First-principles data

amorphous phase of In-Ga-Zn-O with 1:3:6 cation stoichiometry, nearest metal to an H on metal at an O vacancy holding two H (charge +2)
functional: HSE06 on r²SCAN geometries
remark: such values missed their lab check; a learned potential made the glass; some sites aren't minima in HSE06; some sites include a lasting rearrangement of the glass
mean absolute ⁷¹Ga quadrupolar coupling constant C_Q over 4 sites where that atom is Ga: 20.1 MHz
min abs(C_Q) of ⁷¹Ga for 4 sites with Ga as that atom: 11.4 MHz
greatest absolute value of e²qQ/h (C_Q) for ⁷¹Ga among 4 such sites occupied by gallium: 27.7 MHz
1σ scatter in the magnitude of C_Q(⁷¹Ga) over 4 sites occupied by Ga: 6.7 MHz

low-density amorphous InGaZnO₄ (5.24 g/cm³), nearest metal to an H on metal at an O vacancy holding one H (charge -1; with two electrons trapped on metals)
functional: r²SCAN
remark: such values missed their lab check; a learned potential made the glass; some sites may ionize in a larger cell; some sites include a lasting rearrangement of the glass; most sites are probably less stable than at charge +1
mean absolute ⁷¹Ga quadrupolar coupling constant C_Q over 15 sites where that atom is Ga: 17.7 MHz
min abs(C_Q) of ⁷¹Ga for 15 sites with Ga as that atom: 8.8 MHz
greatest absolute value of e²qQ/h (C_Q) for ⁷¹Ga among 15 such sites occupied by gallium: 31.0 MHz
1σ scatter in the magnitude of C_Q(⁷¹Ga) over 15 sites occupied by Ga: 6.8 MHz
size of the quadrupole coupling C_Q of ⁷¹Ga (mean over the 12 sites where it's bonded to 3 O and 1 H): 18.7 MHz
size of the quadrupole coupling C_Q of ⁷¹Ga (mean over the 3 sites where it's bonded to 4 O and 1 H): 13.8 MHz

amorphous phase of In-Ga-Zn-O with 4:2:3 cation stoichiometry, metal with a share of the trapped electrons at an O vacancy (charge 0)
functional: LAK on r²SCAN geometries
remark: such values missed their lab check; a learned potential made the glass; some sites may ionize in a larger cell
mean absolute ⁷¹Ga quadrupolar coupling constant C_Q over 9 sites where that atom is Ga: 16.6 MHz
min abs(C_Q) of ⁷¹Ga for 9 sites with Ga as that atom: 9.4 MHz
greatest absolute value of e²qQ/h (C_Q) for ⁷¹Ga among 9 such sites occupied by gallium: 26.9 MHz
1σ scatter in the magnitude of C_Q(⁷¹Ga) over 9 sites occupied by Ga: 5.7 MHz

amorphous phase of In-Ga-Zn-O with 1:4:1 cation stoichiometry, metal atom (of those within 4 Å) whose 1s level changes most at interstitial H (charge +1)
functional: HSE06 on r²SCAN geometries
remark: such values missed their lab check; a learned potential made the glass; some sites include a lasting rearrangement of the glass
mean absolute ⁷¹Ga quadrupolar coupling constant C_Q over 7 sites where that atom is Ga: 19.7 MHz
min abs(C_Q) of ⁷¹Ga for 7 sites with Ga as that atom: 11.0 MHz
greatest absolute value of e²qQ/h (C_Q) for ⁷¹Ga among 7 such sites occupied by gallium: 27.4 MHz
1σ scatter in the magnitude of C_Q(⁷¹Ga) over 7 sites occupied by Ga: 5.3 MHz

amorphous In-Ga-Zn oxide (In:Ga:Zn = 2:3:1), nearest metal to an H on metal at an O vacancy holding one H (charge -1; with two electrons trapped on metals)
functional: HSE06 on r²SCAN geometries
remark: such values missed their lab check; a learned potential made the glass; most sites may ionize in a larger cell; some sites include a lasting rearrangement of the glass; most sites are probably less stable than at charge +1
mean absolute ⁷¹Ga quadrupolar coupling constant C_Q over 6 sites where that atom is Ga: 21.6 MHz
min abs(C_Q) of ⁷¹Ga for 6 sites with Ga as that atom: 15.2 MHz
greatest absolute value of e²qQ/h (C_Q) for ⁷¹Ga among 6 such sites occupied by gallium: 38.8 MHz
1σ scatter in the magnitude of C_Q(⁷¹Ga) over 6 sites occupied by Ga: 9.2 MHz

amorphous In-Ga-O with In:Ga = 3:1, nearest metal to an H on metal at an O vacancy holding one H (charge +1)
functional: HSE06 on r²SCAN geometries
remark: such values missed their lab check; a learned potential made the glass
mean absolute ⁷¹Ga quadrupolar coupling constant C_Q over 7 sites where that atom is Ga: 15.6 MHz
min abs(C_Q) of ⁷¹Ga for 7 sites with Ga as that atom: 8.2 MHz
greatest absolute value of e²qQ/h (C_Q) for ⁷¹Ga among 7 such sites occupied by gallium: 22.5 MHz
1σ scatter in the magnitude of C_Q(⁷¹Ga) over 7 sites occupied by Ga: 5.2 MHz

amorphous Ga₂O₃, nearest metal to an H on metal at an O vacancy holding two H (charge 0)
functional: r²SCAN
remark: such values missed their lab check; a learned potential made the glass
mean absolute ⁷¹Ga quadrupolar coupling constant C_Q over 8 sites where that atom is Ga: 20.0 MHz
min abs(C_Q) of ⁷¹Ga for 8 sites with Ga as that atom: 4.6 MHz
greatest absolute value of e²qQ/h (C_Q) for ⁷¹Ga among 8 such sites occupied by gallium: 40.3 MHz
1σ scatter in the magnitude of C_Q(⁷¹Ga) over 8 sites occupied by Ga: 11.3 MHz

amorphous In-Ga-O with In:Ga = 1:1, nearest metal to an H on metal at an O vacancy holding two H (charge 0)
functional: r²SCAN
remark: such values missed their lab check; a learned potential made the glass; some sites include a lasting rearrangement of the glass
mean absolute ⁷¹Ga quadrupolar coupling constant C_Q over 6 sites where that atom is Ga: 20.1 MHz
min abs(C_Q) of ⁷¹Ga for 6 sites with Ga as that atom: 12.5 MHz
greatest absolute value of e²qQ/h (C_Q) for ⁷¹Ga among 6 such sites occupied by gallium: 31.2 MHz
1σ scatter in the magnitude of C_Q(⁷¹Ga) over 6 sites occupied by Ga: 6.6 MHz

amorphous phase of In-Ga-Zn-O with 1:3:2 cation stoichiometry, metal with a share of the trapped electrons at an O vacancy (charge 0)
functional: LAK on r²SCAN geometries
remark: such values missed their lab check; a learned potential made the glass
greatest absolute value of e²qQ/h (C_Q) for ⁷¹Ga among 23 such sites occupied by gallium: 29.7 MHz
1σ scatter in the magnitude of C_Q(⁷¹Ga) over 23 sites occupied by Ga: 6.6 MHz